Calculated properties

C1 Ti2 Tl1 (P6_3/mmc) by DFT-r2SCAN -> K_0 135 GPa
SnGe7Te8 (Fm-3m) by r²SCAN+rVV10 -> K_0 54 GPa
Be2 Cd1 Se3 (Fdd2) by r²SCAN+rVV10 -> K_0 69 GPa
NpTi2O6 (C2/m) by r²SCAN+U -> K_0 164 GPa
FePd10B3 (Fm-3m) by DFT-r2SCAN -> K_0 202 GPa
Ba1 Mn2 Nd2 O7 (I4/mmm) by DFT-r2SCAN -> K_0 164 GPa
Li3 O10 V5 (P-1) by r²SCAN+U -> K_0 97 GPa
cubic Ca3AsN by r²SCAN+rVV10 -> K_0 68 GPa